DFT results

r2SCAN meta-GGA run on LaCo2Sn2 [C2/m] finished: density of states at the Fermi level = 0.52 per eV per atom